Calculated properties

## W2TiS5Te in Cm
MS1 results
remark: doubtful: the gap is so narrow that the bands may be inverted
electron effective mass: 1.36 m₀

## SrN3Br in P2_1/m
r2SCAN+D3(BJ) results
frequency of the lowest Γ-point optical mode (negative values denote imaginary frequencies): 78.89 cm-1
relative permittivity εr (electronic contribution, averaged over directions): 3.261
zero-frequency electronic refractive index (directional average): 1.806

## Sc2InN3 in Immm, P = 15 GPa
PBEsol results
atomic volume: 11 Å³/atom

## Ba3SrTa2O9 in P-3m1
OFR2 results
ΔEf: -3.1 eV per atom

## Ga3Bi3Te4Se2 in P-1
r2SCAN+SOC results
remark: doubtful: it includes the strain energy of another functional's geometry
ΔEf: -0.2 eV per atom

## Ge3Se2Te in P2_1/m
WC results
remark: doubtful
electron effective mass: 0.23 m₀

## Y2ScInN4 in Cmmm, (001) biaxial strain, ε = +2.4%
r2SCAN results
frequency of the lowest Γ-point optical mode (negative values denote imaginary frequencies): -54.52 cm-1

## Cu5In in C2/m, +3% biaxial strain parallel to (001), zero out-of-plane strain
PET-OMat-S (machine-learned potential) results
frequency of the lowest Γ-point optical mode (negative values denote imaginary frequencies): 65.75 cm-1

## HfTa3CN3 in Pm-3m
r2SCAN results
frequency of the lowest Γ-point optical mode (negative values denote imaginary frequencies): 70.04 cm-1

## Tl3In2Cl2Br3 in Cm, +2.4% biaxial strain parallel to (001), zero out-of-plane strain
PBEsol results
strain energy: 5.647 meV atom⁻¹
average in-plane stress (σxx + σyy)/2 (tensile > 0): 1.056 GPa

## Zr5V in C2/m
HSE06 results
atomic volume: 22 Å³/atom

## BaCu3In in I4mm
r2SCAN results
DOS near EF (about ±0.2 eV): 0.403 states/eV per atom

## HgZn3SeTe3 in Pmm2
PBEsol results
bulk modulus B0: 50 GPa

## GeSbSe3 in R-3
rVV10 results
atomic volume: 28 Å³/atom

## ZrTi2W in P4/mmm
PET-OMat-S (machine-learned potential) results
remark: without LO-TO splitting
top zone-centre optical mode: 265 cm-1

## Ti3Nb3Ir2 in Pmm2
SevenNet-0 (machine-learned potential) results
frequency of the lowest Γ-point optical mode (negative values denote imaginary frequencies): 71.90 cm-1

## Li3NbSeTe3 in R3m
r2SCAN+D3(BJ) results
mh* (harmonic average over directions): 0.399 m₀

## LaAuGa6 in P4/mmm, (100) biaxial strain, ε = +1%
r2SCAN results
remark: without LO-TO splitting
top zone-centre optical mode: 246 cm-1

## eta-Hf3N2, P = 4.5 GPa
revTPSS results
DOS near EF (about ±0.2 eV): 0.307 states/eV per atom

## In2AlNP2 in I-4m2
r2SCAN results
ΔEf: -0.3 eV per atom

## Fe3NiB2 in Fmm2
r2SCAN results
atomic volume: 9 Å³/atom

## K2PtS2 in Cmc2_1
DD-r2SCANH results
calculated band gap: 3.0 eV

## SrV2O6 in C2/m, (010) biaxial strain, ε = +0.8%
PBEsol results
remark: without LO-TO splitting
top zone-centre optical mode: 909 cm-1

## PdAl6Ge2 in P-62m
HSE06 results
calculated band gap: 0.0 eV

## Na4H2O2BrCl in Pm
r2SCAN+D4 results
highest phonon frequency at q = 0 for the cell used in the calculation: 3771 cm-1
ΔH_mix relative to Na2HOBr (P21/m) and Na2HOCl (P21/m): 3.472 meV atom⁻¹

## WMo2Cr in F-43m, -0.75% biaxial strain in the (001) plane
r2SCAN results
frequency of the lowest Γ-point optical mode (negative values denote imaginary frequencies): 185.9 cm-1

## ordered Ge0.2Si0.8C in I-4
HLE17 results
remark: doubtful
electron effective mass: 0.33 m₀

## Cs3F2Br in P-3m1, -3% biaxial strain in the (10-10) plane
r2SCAN results
c-axis length: 10.96 Å
density: 4.461 g/cm^3
average nearest-neighbor distance: 3.084 Å
shortest center-to-vertex distance in the Cs coordination polyhedron: 2.999 Å
maximum distance from Cs to its first-shell neighbors: 3.100 Å
out-of-plane strain ε⊥ for the (10-10) orientation: 3.513 %

## CsTlIn2I4 in P2/m
WC results
calculated minimum direct energy gap: 2.066 eV

## PtAl5 in P-3m1
LDA results
frequency of the lowest Γ-point optical mode (negative values denote imaginary frequencies): 72.18 cm-1

## Nb3Au2 in I4/mmm, +3% strain applied along the [100] axis
r2SCAN results
remark: without LO-TO splitting
top zone-centre optical mode: 244 cm-1

## Cs3K2AgSb2 in R-3m
PET-OMAD-S (machine-learned potential) results
bulk modulus B0: 14 GPa